[DFT-r2SCAN] MnMoTa4 (P4/mmm, no. 123): density ρ = 14.85 g/cc, ΔE vs. competing phases = 23 meV per atom, cohesive energy of the solid = 6.88 eV per atom, density of states at the Fermi energy = 0.56 per eV per atom
[DFT-r2SCAN] Al3Y5 (P6_3/mcm, no. 193): density ρ = 3.94 g/cc, ΔE vs. competing phases = 44 meV per atom, cohesive energy of the solid = 4.25 eV per atom, density of states at the Fermi energy = 1.20 per eV per atom
[DFT-r2SCAN] MgSnF6 (magnesium hexafluorostannate) (R-3, no. 148), without spin polarization: bulk modulus = 23 GPa
[DFT-r2SCAN] ScHf2C3 (P-3m1), (10-12) surface: surface energy σ = 1.77 J/m²
[r2SCAN+rVV10] (210) luzonite-type In0.25Ga0.75P surface (P-43m, no. 215) (remark: may be polar): surface energy σ = 1.22 J/m²
[DFT-r2SCAN] Mg2HgCdS4 (I-42m), (102) surface: ionization potential (IP) = 6.41 eV
[DFT-r2SCAN] (010) Ag2CdSSe3Si surface (Pmn2_1, no. 31): ionization potential (IP) = 5.48 eV
[r2SCAN+rVV10, harmonic] MoF6 (molybdenum(VI) fluoride) (Pnma, no. 62): minimum frequency of primitive-cell-doubling phonon modes (r2SCAN+vdW, imaginary shown as negative) = 25.4 cm-1, r2SCAN maximum zone-center phonon frequency without the nonanalytic correction = 779 cm-1, lowest zone-centre optical mode frequency calculated with r2SCAN (negative if imaginary) = 40 cm-1, r²SCAN mean phonon frequency = 322 cm-1, zero-point energy (ZPE) calculated with r2SCAN = 59.9 meV per atom, first phonon bandgap edge ratio f_upper/f_lower from vdW-corrected r2SCAN (1 when no gap exists) = 1.26
[DFT-r2SCAN] BaNb2O6 (barium metaniobate) (Pbam, no. 55): elastic shear modulus = 55 GPa, Young's modulus E = 144 GPa
[r2SCAN, with independent particles] MnOs2Zr3 (P4/mmm, no. 123), gap: HSE06, wavelength: 193, period: 100, width: 30, height: 150: 193 nm refractive index (RI) of the film = 1.55, 193 nm k value of the film = 2.77
[r2SCAN+rVV10] Ba4In2Te2S5 (P4/mbm): volume per atom = 29.8 Å^3/atom
[DFT-r2SCAN] Ga2N2Sr (R-3m, no. 166): density ρ = 5.90 g/cc, ΔE vs. competing phases = 130 meV per atom, cohesive energy of the solid = 3.99 eV per atom
[DFT-r2SCAN] Al4C6Hf3 (R-3m, no. 166): r2SCAN plasma frequency = 2.66 eV, ρ(300 K) for 8 nm × 8 nm wire from r2SCAN = 47.5 μΩ cm, r2SCAN electron-phonon resistivity at 77 K in the Ziman approximation = 2.87 μΩ cm, r2SCAN Drude scattering time τ at 300 K = 20.2 fs, temperature coefficient of resistivity (TCR) due to electron-phonon scattering at 300 K, calculated with r2SCAN = 0.486 % per K, maximum-to-minimum directional resistivity ratio from the r²SCAN functional = 12.64
[Boltzmann equation in the hybrid HSE06, with Li's mass set to 1] LiSbO3 (lithium metaantimonate) (Pnna, no. 52), temperature: 300, mass of: Li, mass: 1.0: HSE06 Boltzmann-transport mean phonon thermal conductivity at 300 K with mass substitution on one element = 8.00 W m-1 K-1, largest principal value of the HSE06 BTE lattice thermal conductivity tensor at 300 K after mass substitution on one element = 8.89 W m-1 K-1, phonon thermal conductivity κph in the lowest-κ direction at 300 K, from the Boltzmann equation with the HSE06 hybrid functional and a modified mass for one element = 7.46 W m-1 K-1, lattice thermal conductivity anisotropy ratio κ_max/κ_min at 300 K (BTE, HSE06, one element's mass changed) = 1.19, HSE06-BTE mean phonon thermal conductivity κph at 300 K with no isotope disorder and the mass of one element substituted = 8.04 W m-1 K-1, average phonon linewidth-to-frequency ratio at 300 K from the HSE06 Boltzmann transport equation with the mass of one element altered = 3.56 %
[DFT-HSE06] Ag2GeTe4Zn (I-4, no. 82): lattice thermal conductivity along the a axis at 300 K from the Boltzmann transport equation with HSE06 = 1.63 W m-1 K-1, HSE06 phonon thermal conductivity in the b direction at 300 K from Boltzmann transport theory = 1.63 W m-1 K-1, HSE06 κph(300 K) along the crystallographic c axis from the Peierls–Boltzmann equation = 1.61 W m-1 K-1, phonon mean-free-path at a normalised accumulated thermal conductivity of 0.5 at 300 K (Peierls–Boltzmann equation, HSE06) = 88.0 nm, isotopically pure mean κL at 300 K (HSE06, BTE) = 1.63 W m-1 K-1, four-phonon scattering rate normalized to the total rate for heat-carrying phonons at 300 K (BTE at the HSE06 level) = 20.5 %
[HSEsol, of the electrons alone, at long wavelengths] CdZn2Te3 (Cc): optical anisotropy Δn = 0.011, refractive index = 2.720
[phonons at Γ and the response to a field (r2SCAN+rVV10)] ordered Mg0.75Zn0.25Se (Pmn2_1, no. 31), temperature: 900, bands: hse06, carriers: holes, doping: 19: static permittivity entered in the AMSET transport calculation = 7.3, effective polar optical phonon energy = 38 meV
[AMSET without the carriers' screening of phonons (r2SCAN's bands fitted to HSE06's, with spin-orbit coupling)] PbSb2Te4 (R-3m, no. 166): thermoelectric power from AMSET for 10¹⁹ electrons/cm³ at 600 K = -199 μV K⁻¹, inverse electron lifetime due to polar phonons in the impurity-free crystal at 600 K = 47.7 per ps, polar optical phonon (POP) fraction of intrinsic electron scattering at 600 K = 92 %, AMSET n-type conductivity at 600 K for n = 10¹⁹ cm⁻³ = 347 S/cm
[DFT-r2SCAN] MgInF5 (C2/c): calculated bandgap = 5.45 eV
[Boltzmann equation in r2SCAN+U] K2TiO3 (potassium metatitanate) (Cmcm, no. 63): relative contribution of phonon coherences to the lattice thermal conductivity at 300 K (BTE, r2SCAN+U) = 19.34 %, ratio of maximum to minimum directional lattice thermal conductivity at 300 K from the Boltzmann transport equation with r2SCAN+U = 4.00, lattice thermal conductivity along the least conductive direction at 300 K (BTE, r2SCAN+U) = 1.09 W m-1 K-1, mean relative phonon linewidth at 300 K (BTE, r2SCAN+U) = 7.13 %, Tr(κph)/3 at 300 K from the phonon Boltzmann equation at the r2SCAN+U level = 2.27 W m-1 K-1
[linear response in r2SCAN] Sc3CuGe3 (C2/m): electron-phonon coupling constant λ = 0.26
[r2SCAN+U+rVV10] Co(NO3)2·2H2O (P2_1/c, no. 14): bulk modulus = 29 GPa
[DFT-PBEsol] Ti4GeN3 (P63/mmc): density ρ = 5.84 g/cc, ΔE vs. competing phases = -4 meV per atom, density of states at the Fermi energy = 0.45 per eV per atom
[r2SCAN+D4] AuGeTe (Pmn2_1, no. 31): net spin moment = 0.00 Bohr magnetons per atom